Q: What does RPBE//rev-vdW-DF2 give for the dissociation of adsorbed CHCHO into adsorbed C2H2 and O on Rh(100) (remark: not checked against measurements)?
A: The reaction energy (each species adsorbed separately) is -0.28 eV.

Q: What does rev-vdW-DF2 give for the reaction HCOOH* → COOH* + H* on Ir(111) precovered with 1.9 hfac per nm² (1.61 nm² cell, hfac: hexafluoroacetylacetonate) (remark: not checked against measurements)?
A: The reaction energy (each species adsorbed separately) is -0.53 eV.